DFT results

HSE gives the (S_O + B_Si) complex in α-quartz O2Si (space group P3221) (charge 0, spin 1/2, about C1 symmetry, nucleus: O with 1 B at 1.37 Å and 1 Si at 1.60 Å, 2.96 Å from the atom with the most spin) a net p spin on the atom (in its PAW sphere) of 0.017 electrons.
HSE predicts that the (N_O + Al_Si) complex in hafnon (HfO4Si) (charge +3, spin 1/2, about C1 symmetry, nucleus: O with 1 N at 1.16 Å and 2 Hf at 2.41 to 2.64 Å, 1.16 Å from the atom with the most spin) has a net p spin on the atom (in its PAW sphere) of 0.158 electrons.
HSE gives the (Si_Zr + Nb_Zr) complex in monoclinic O2Zr (charge -1, spin 1, about C1 symmetry, nucleus: O with 3 Zr at 2.13 to 2.25 Å and 1 Nb at 2.21 Å, 2.21 Å from the atom with the most spin) a net p spin on the atom (in its PAW sphere) of 0.007 electrons.
HSE gives Y on Hf's site next to Zr on Hf's site in monoclinic HfO2 (space group P21/c) (charge +1, spin 1, about C1 symmetry, nucleus: O with 2 Hf at 2.15 to 2.17 Å and 1 Y at 2.37 Å, with the most spin) a net p spin on the atom (in its PAW sphere) of 0.645 electrons.
HSE gives the (V_O + Ta_Hf) complex in HfO4Zr (space group Pc) (polar orthorhombic phase, Hf and Zr in alternate (001) planes, charge 0, spin 1/2, on the O site with 2 Hf and 2 Zr at a mean 2.19 Å, about C1 symmetry, nucleus: O with 2 Hf at 2.03 to 2.13 Å and 1 Zr at 2.16 Å, 3.5 Å from the atom with the most spin) a net p spin on the atom (in its PAW sphere) of 0.006 electrons.
HSE gives Mg on B's site next to Mg on B's site in BN (space group F-43m) (charge -1, spin 1/2, about C2v symmetry, nucleus: N with 3 B at 1.51 to 1.53 Å and 1 Mg at 1.84 Å, 2.75 Å from the atom with the most spin, mean of 2 alike) a net p spin on the atom (in its PAW sphere) of 0.071 electrons.
HSE predicts that the (O_i + In_Ga) complex in beta-Ga2O3 (charge -1, spin 1/2, on the Ga site with 6 O at a mean 2.00 Å, about C1 symmetry, nucleus: O with 3 Ga at 1.86 to 1.92 Å, 2.15 Å from the atom with the most spin) (remark: this charge is never the stable one) has a net p spin on the atom (in its PAW sphere) of 0.147 electrons.
HSE gives Be_Al in wurtzite AlN (space group P63mc) (charge 0, spin 1/2, about C3v symmetry, nucleus: N with 4 Al at 1.89 to 1.90 Å, 2.88 Å from the atom with the most spin, mean of 3 alike) a net p spin on the atom (in its PAW sphere) of 0.031 electrons.